Computed values

We ran r²SCAN+D3(BJ) on AlIn2Se3 [P1] (+3.6% uniaxial strain along [010]) and found that its calculated band gap is 1.1 eV. We ran DFT-PBEsol on Ba2IrCuO6 [Fm-3m] and found that its bulk modulus K is 128 GPa. We ran HSE12s on InNiLa2Mg [P4/mmm, tetragonal] (applied [110]–[001] shear of +3%) and found that its average DOS within approximately ±0.2 eV of the Fermi level is 0.637 states/eV per atom, its strain energy is 1.985 meV/atom and its shear stress τ is 0.738 GPa. When IrMn3Ag2 [Pm] is calculated with optB88-vdW, the average DOS within approximately ±0.2 eV of the Fermi level is 0.692 states/eV per atom, the spin polarisation near the Fermi level is -10.34 % and the maximum local spin moment is 3.714 μ_B. When BaBF5 [Pmn2_1, orthorhombic] (biaxially strained by +1.5% in the (001) plane, cell otherwise fixed) is calculated with DFT-HSE06, the average distance from each atom to its closest neighbor is 1.770 Å, the distance from boron to the closest atom in its first coordination shell is 1.376 Å and the d_max from B to its first coordination shell is 1.417 Å. When Au6PtAg [I4/mmm, tetragonal] is calculated with MACE-MPA-0 (machine-learned potential), the C44 is 39.56 GPa, the Poisson's ratio (Hill) is 0.410, the longitudinal sound velocity vl (polycrystalline) is 3.159 km s⁻¹, the shear sound speed (polycrystalline) is 1.234 km s⁻¹ and the Debye temperature from elastic constants is 159.8 K. When In2AgSn2Co3 [R3m, rhombohedral] is calculated with DFT-HSE06 (remark: doubtful: the cell isn't fully relaxed), the total magnetic moment per atom is 0.7 Bohr magnetons per atom. When CuCa2O3 [Immm, orthorhombic] (external pressure of 15 GPa) is calculated with PBEsol+DMFT, the maximum PM-phase persistent d-shell moment is 0.304 μ_B, the max. d-shell μ_inst is 0.818 μ_B and the ratio of the quasiparticle effective mass to the band mass is 2.665. When AuSrO2 [Cmmm, orthorhombic] is calculated with DFT-r2SCAN (remark: doubtful: two programs disagree under PBEsol), the average distance from each atom to its closest neighbor is 2.189 Å. When Cd6Sn2Se6TeS [Imm2, orthorhombic] is calculated with PET-OMat-S (machine-learned potential), the volume per atom is 25 A^3/atom. When PbCdF6 [R-3, rhombohedral] is calculated with r²SCAN+D3(BJ) (remark: doubtful), the directional harmonic mean hole mass ⟨1/mh*⟩⁻¹ is 6.484 mₑ. We ran G0W0+BSE on PbN3I [P21/m] and found that its median optical excitation energy is 4.979 eV. We ran HSE12s on Ni2P [I4/mcm, tetragonal] and found that its calculated band gap is 0.0 eV. Measurements on Ni2P (P-62m) find a band gap of 0 eV (metallic, no gap). We ran DFT-HSE06 on Sn3Mo2S6Se4 [P3m1, trigonal] (fixed V2Sn3S6Se4 cell) and found that its calculated band gap is 0.0 eV. We ran DFT-r2SCAN on Pb2Cu2Ce [I4/mmm, tetragonal] and found that its average DOS within approximately ±0.2 eV of the Fermi level is 0.602 states/eV per atom, its spin polarisation near the Fermi level is 49.06 % and its maximum local spin moment is 1.017 μ_B. We ran vdW-DF-cx on CdCu2S4 [I4_1/a, tetragonal] and found that its average DOS within approximately ±0.4 eV of the Fermi level is 0.372 states/eV per atom.